DFT results

r2SCAN+rVV10 predicts that a surface Si atom (bonded to 3 N, and to C of the adsorbate; 0.2 Å below the adsorbate-free surface's top heavy atom) beside reacted SiMe3(NHSiMe3) (split into C5H16NSi2 (on N and Si) and CH3 (on Si)) on β-Si3N4 (0001) surface without adsorbates (coverage = 0.67/nm2) (remark: the surface is metastable, as it has a lower form; other products may be lower) has a min. Si-N bond distance of 1.74 angstrom, a longest Si-N bond distance of 1.81 angstrom and a d(Si–C_ads) of 1.85 angstrom.